crystal; space group; system; method; remark; result
alpha-Al2O3; R-3c; substitutional potassium on the aluminum site (KAl), BTE-RTA, T = 300 K, off-centre K with q = -2, n_def = 1 × 10^20 cm^-3, phonon–electron scattering omitted; HSE06 (partly with r2SCAN force constants) + T-matrix and Boltzmann transport; "the same calculation in r2SCAN missed its lab check on dopants that give free carriers; the defect's scattering is probably a little low"; "frequency below which phonons contribute 50% of κ_L 3.9 THz; MFP at the 50% point of the phonon thermal conductivity accumulation function 55 nm"
zinc blende GaN with Dy on 16.7% of the cation sites; -; stress-free, one quasi-random Ga40Dy8N48 cell; r2SCAN+rVV10; -; crystal volume per cation-sublattice site 24.55 Å³
H-terminated Si0.5Ge0.5(100)-(2×1) (one H per dimer atom); -; "Zr atom (in C6H18N3Zr; bonded to 3 N, and to Si of the surface) of the adsorbed product of the step Si-H* + Zr(NMe2)4 → Si-Zr(NMe2)3* + HNMe2, adsorbate coverage of 0.82 per nm²"; HSE06 ΔSCF on r2SCAN+rVV10 geometries; "not checked against measurements; one random arrangement of the alloy; the product may have lower forms; less sure for a transition metal in a compound"; core-level Zr 3d5/2 binding-energy shift (relative to Zr bonded to 4 N in gaseous Zr(NMe2)4) -0.24 eV
bare SnO2 rutile (110); -; etch step CHF3(g) → CF2 (near the surface, with no covalent bond to it) + F (on 1 Sn) + H (on 1 O) (CHF3 breaking its C-F bond), computational cell spanning 1.29 nm² in the surface plane; transition-state theory on RPBE//r2SCAN+rVV10; "not checked against measurements; sensitive to the slab's thickness"; "log10 of the forward rate per vacant site (s⁻¹) from the gas at a reactant partial pressure of 1 Torr and 25 °C -9.4; log10 of the forward rate per vacant site (s⁻¹) from the gas at a reactant partial pressure of 1 Torr and 250 °C -4.6; log10 of the forward rate per vacant site (s⁻¹) from the gas at a reactant partial pressure of 1 Torr and 600 °C -1.7"
decomposition of chemisorbed or physisorbed AlClF to surface-bound AlCl and F on Al/Ni-terminated NiAl(110); -; -; harmonic transition-state theory on RPBE//rev-vdW-DF2; -; "log10 of the forward rate constant in s⁻¹ at 200 °C 5.5; log10 of the forward rate constant in s⁻¹ at 300 °C 6.8; log10 of the forward rate constant in s⁻¹ at 400 °C 7.8; common logarithm of the rate constant of the back reaction in s⁻¹ per site, at 300 °C and unit coverages 12.0"
bimolecular oxidative-addition reaction between MoBr4(g) and H2(g) producing MoH2Br4(g); -; -; transition-state theory with Eckart tunneling on ωB97M-V//ωB97X-D3(BJ); "this method missed its lab check on rates; part of the path wasn't followed, so the barrier may be higher; needs a change of spin, so may be far slower; may be far slower at low pressure; a path in another spin may be far faster"; "log10 of the singlet-channel reaction efficiency k/k_coll at 100 °C in the high-pressure limit -30.2; log10 of the singlet-channel reaction efficiency k/k_coll at 200 °C in the high-pressure limit -24.5; log10 of the singlet-channel reaction efficiency k/k_coll at 300 °C in the high-pressure limit -20.8; log10 of the singlet-channel reaction efficiency k/k_coll at 400 °C in the high-pressure limit -18.2"
Hf(OMe)4 adsorbed on bare α-MoO3(010); -; coverage 0.77 per nm², intact; r2SCAN+rVV10; -; "surface deformation energy 0.06 eV; ΔE_def of the adsorbate 0.50 eV; E_int between the deformed adsorbate and surface -1.14 eV; nonlocal dispersion component of E_ads -0.52 eV"
SiH4 adsorbed on Pt(111), with a quarter layer of O in fcc hollows (2×2); -; coverage 0.94 per nm², reacted: split into SiH (on O and Pt) and 3 × H (on Pt), 3 Si-H bonds opened; rev-vdW-DF2; "not checked against measurements; other products may be lower"; reactive chemisorption energy, gas-phase reference (negative = exothermic) -3.50 eV
BMe3 adsorbed on bare cubic TaN(100), distorted; -; adsorbed without dissociation, 0.65/nm²; r2SCAN+rVV10; "the thin slab distorts; the surface is metastable, as it has a lower form"; "Bader charge on the adsorbate (net, positive for electron loss) -0.03 e; work function change upon adsorption 0.06 eV"
α-cristobalite SiO2(101) with 4.9 single silanols per nm²; -; "band of the Mo-O stretch of O bonded to Mo and Si (mixed with the Si-O stretch of O bonded to Mo and Si; one mode per cell) at the reacting site after the step O-MoCl4* + NH3 → O-MoCl3(NH2)* + HCl (earlier: MoCl5 binds at O-H and loses Cl as HCl), 1.6 nm² cell"; rev-vdW-DF2; "such values missed their lab check in r2SCAN+rVV10; the product may have lower forms"; wave number (harmonic) 937 1/cm
gaseous CH3N(CH3)CHCH2; -; 10 Pa in N2 carrier gas at 100 Pa; unimolecular rate theory on PBE0-D3(BJ); "the same calculation in ωB97M-V missed its lab check on main-group rates; faster routes may be missing"; "log10 of an upper bound on the summed rates of all one-step unimolecular decomposition channels in s⁻¹ at 100 °C -20.6; log10 of an upper bound on the summed rates of all one-step unimolecular decomposition channels in s⁻¹ at 200 °C -12.3; log10 of an upper bound on the summed rates of all one-step unimolecular decomposition channels in s⁻¹ at 300 °C -6.9; log10 of an upper bound on the summed rates of all one-step unimolecular decomposition channels in s⁻¹ at 400 °C -3.1; temperature at which the upper bound on the total single-step unimolecular decomposition rate constant reaches 0.01 s⁻¹ 435 °C"
a-InZnO (In:Zn = 2:1); -; "In atom (with a share of the trapped electrons; neighbours O at 2.14, 2.14, 2.16 and 2.16 Å; nearest metal In at 2.80 Å; 3.5 Å from the defect) at interstitial H (charge -1; as a hydroxyl; nearest metals In at 2.5 Å, In at 2.8 Å, In at 2.8 Å, In at 3.1 Å and In at 3.4 Å)"; LAK on r2SCAN geometries; "such values missed their lab check, which had only other elements; a learned potential made the glass; metals trap two of the electrons, and in HSE06 such forms are almost never as stable as charge +1; includes a lasting rearrangement of the glass; the sign means little, as η is near 1"; "¹¹⁵In quadrupolar coupling constant C_Q -173 MHz; quadrupolar asymmetry parameter η_Q 0.93"
the reaction NH3* + Br* → NH2* + HBr* on Mo(110) precovered with 6.2 Br per nm²; -; 1.12 nm² cell; harmonic transition-state theory on RPBE//rev-vdW-DF2; the barrier may be too high, as the path starts above the reactants' lowest state; "log10 of the forward reaction rate per site in s⁻¹ at unit coverages and 200 °C -6.1; log10 of the forward reaction rate per site in s⁻¹ at unit coverages and 300 °C -2.7; log10 of the forward reaction rate per site in s⁻¹ at unit coverages and 400 °C -0.4; common logarithm of the rate constant of the back reaction in s⁻¹ per site, at 300 °C and unit coverages 10.5"
Ru(acac)3 adsorbed on Ru(10-15); -; acac: acetylacetonate; r2SCAN+rVV10//rev-vdW-DF2; the same calculation in rev-vdW-DF2 missed its lab check on binding energies; "G_ads (harmonic), 10 Pa, 200 °C -4.68 eV; G_ads (harmonic), 10 Pa, 300 °C -4.31 eV; G_ads (harmonic), 10 Pa, 400 °C -3.93 eV"
cleavage of the WF–H bond in gas-phase WHF; -; -; B2GP-PLYP-D3(BJ)//ωB97X-D3(BJ); not checked against measurements; bond cleavage energy at 0 K 3.07 eV
amorphous phase of InGaZnO4 (270 K/ps quench); -; "O atom (bonded to 1 In and 3 Zn; 2.48 Å from the defect) at an O vacancy (charge +2; the missing O was bonded to 2 In and 1 Zn; nearest metals Zn at 2.0 Å, In at 2.5 Å, In at 2.6 Å, Zn at 2.8 Å and Zn at 3.0 Å)"; r2SCAN; "such values missed their lab check; a learned potential made the glass; includes a lasting rearrangement of the glass; the sign means little, as η is near 1"; "¹⁷O quadrupole coupling constant (C_Q) -2.71 MHz; quadrupolar asymmetry parameter η_Q 0.93"
hydroxylated (010) surface of β-Ga2O3 with terminal and bridging OH densities of 5.8 and 5.8 nm⁻², respectively; -; reaction O-H* + ZnMe2 → O-ZnMe* + CH4 (first ligand exchange), cell cross-section 1.37 nm² parallel to the surface; ωB97M-V//r2SCAN+rVV10; r2SCAN+rVV10 missed its lab check on barriers; "activation energy from the adsorbed state 0.45 eV; transition state energy with respect to the isolated reactants -0.30 eV; backward barrier from the adsorbed products 1.83 eV; max(E_j − E_i) over all states i and later states j of the reaction path, including the desorbed state 0.45 eV"
attack of OH⁻ in water that cleaves the Si–N bond at the Si(NH2)-NH corner of a Si4(NH)6 cage (a model of silicon nitride with the other corners H-capped); -; associative pathway, 3 additional explicit waters, etchant concentration 1 mol/L; PBE0-D3(BJ)/SMD//B3LYP-D4; "this method missed its lab check; the change with temperature is unreliable; ωB97M-V's Si-N barriers are far below those from measured etch rates"; log10 k (Eyring, per bond, k in s⁻¹, 80 °C, 1 M etchant) 3.1
aqueous Sn-O scission with Cl⁻ as the etching species (Sn(OH)3-OSn(OH)3 cluster for SnO2); -; 3 added explicit waters, c(etchant) = 1 mol/L, via initial addition of the new group to the metal; ωB97M-V/SMD//B3LYP-D4; "this method missed its lab check; the metal has fewer neighbors than in many solids, so may react far more easily than its film; the metal may hold too few waters; ωB97M-V's barriers on metals are below measured ones; forms with a further bridge, which can be much lower, were left out"; "gas-phase electronic contribution to ΔG‡ at 25 °C 42.6 kJ mol⁻¹; ΔΔG‡_solv (continuum model, 25 °C) 2.2 kJ mol⁻¹; ΔZPVE term in ΔG‡ (25 °C) -0.5 kJ mol⁻¹; thermal contribution to the activation enthalpy (excluding zero-point energy) at 25 °C -2.1 kJ mol⁻¹; −TΔS‡ at 25 °C 4.1 kJ mol⁻¹"
isolated neutral Al–Mo atom pair; -; lowest electronic state found, head-on collision, vs. center-of-mass energy; scalar-relativistic r2SCAN; not checked against measurements; "distance of closest approach r_0 at E = 1000 eV 0.511 Å; distance of closest approach r_0 at E = 3000 eV 0.3393 Å"
wurtzite Ga0.75Sc0.25N with Gd on 12.5% of the cation sites; -; stress-free, one quasi-random Ga30Sc12Gd6N48 cell, uniform polarization reversal through the layered hexagonal structure; LDA; "the same calculation in r2SCAN+rVV10 missed its lab check; real films switch at far lower fields"; "intrinsic coercive field from the maximum slope of the switching path, forward 17.7 MV/cm; intrinsic coercive field from the maximum slope of the switching path, backward 17.9 MV/cm"
gaseous Ba(OH); -; name: hydroxobarium; ωB97X-D3(BJ); -; "harmonic frequency 1 of 4 (lowest to highest) 387 1/cm; harmonic frequency 2 of 4 (lowest to highest) 389 1/cm; harmonic frequency 3 of 4 (lowest to highest) 512 1/cm; harmonic frequency 4 of 4 (lowest to highest) 3959 1/cm"
a-InZnO (In:Zn = 1:3); -; O atom (bonded to 4 Zn at 1.91 to 2.04 Å), quenched structure 1, no defects; LAK on r2SCAN geometries; "such values missed their lab check; a learned potential made the glass; the sign means little, as η is near 1"; ¹⁷O quadrupole coupling constant (C_Q) -1.97 MHz
[Cd(HO2)3(H2O)2]⁻ dissolved in water; -; "trigonal bipyramidal, singlet, ligand bound by 3 O, protonated at O ×3; ligand, in any protonation state: peroxide"; ωB97M-V/SMD//B3LYP-D4 with 12 explicit outer waters; -; total charge on the outer waters from IAO population analysis -0.35 e
H-terminated Si(110) except at the reaction site; -; reaction SiH3CH3(g) → SiH2CH3* + H* (dissociative adsorption) at two top atoms that surface each other across a trough (bare Si and bare Si), cell cross-section 1.25 nm² parallel to the surface; transition-state theory on HSE06-D3(BJ)//r2SCAN+rVV10; r2SCAN+rVV10 missed its lab check on barriers; "log10[k(800 °C)/s⁻¹], starting from the adsorbed state 12.1; log10[k(1000 °C)/s⁻¹], starting from the adsorbed state 12.2"
t-ZrO2; -; substitutional copper on the zirconium site (CuZr), Δμ_i = 0 for all elements, relative to the elemental phases; r2SCAN with HSE06 band edges; not checked against measurements; "formation energy for E_F in the middle of the band gap 9.62 eV; most stable charge state with the Fermi level at midgap -2 e"
amorphous indium gallium zinc oxide with an atomic ratio of In:Ga:Zn = 4:2:3; -; "O atom (bonded to 3 Ga and 1 Zn; 3.55 Å from the defect) at interstitial H (charge +1; as a hydroxyl; nearest metals Ga at 2.3 Å, Zn at 2.4 Å, Ga at 2.8 Å, In at 3.1 Å and Zn at 3.2 Å)"; r2SCAN; "such values missed their lab check; a learned potential made the glass"; "¹⁷O quadrupole coupling constant (C_Q) -2.21 MHz; quadrupolar asymmetry parameter η_Q 0.78"
4H-SiC; P63mc; substitutional manganese on the silicon site (MnSi), Si_h site, net magnetic moment 2 μB when the charge is +1 and 3 μB when it is 0; DD-r2SCAN + one-dimensional multiphonon theory with HSE06 coupling; "other routes probably dominate; such values missed their lab check badly, and real capture can be far faster"; hole capture cross-section σ_p at room temperature via direct multiphonon emission, defect charge q = 0 before capture 3.7e-21 cm²
monoclinic (P21/c) HfO2 with Mn on 6.25% of the cation sites and compensating vacancies on 3.12% of the O sites; -; stress-free, one quasi-random Hf30Mn2O62 cell; r2SCAN+rVV10; -; "mean strain-clamped static permittivity, electronic plus ionic 16.8; smallest principal value of ε_r^S (static) 14.5; intermediate principal value of the clamped static dielectric tensor 17.6; largest principal static dielectric constant at fixed strain 18.4"
baddeleyite-type HfO2; -; nickel in an interstitial position (Ni_i), charge +2, atom: Hf with 7 O at 2.04 to 2.20 Å, 3.0 Å from the defect; r2SCAN ΔSCF; "such values missed their lab check, which had only other elements; the frozen core may make Hf's shifts 10 to 20% too large"; "change in hafnium 4f binding energy from its perfect-crystal value 0.61 eV; initial-state Hf 4f binding-energy shift with respect to the pristine crystal 0.63 eV; screening contribution to the Hf 4f binding-energy shift with respect to the pristine crystal -0.02 eV"
La-substituted wurtzite Al0.67Sc0.33N (16.7% cation-site substitution); -; (0001)-oriented film at -3% biaxial strain, single Al24Sc16La8N48 special quasirandom structure, monodomain; r2SCAN+rVV10; this method missed its lab check; effective thin-film piezoelectric coefficient d33,f (substrate-clamped, along the surface normal) 7.12 pm/V
sigma-5 (210)[001] symmetric tilt grain boundary in fcc Rh with Cl impurity; -; one solute per 0.81 nm² of boundary area; r2SCAN; "not checked against measurements; the host has moments that may be an artifact"; surface binding energy of the solute relative to a substitutional site in bulk Rh, negative for binding, at the most stable site on either fracture surface -5.40 eV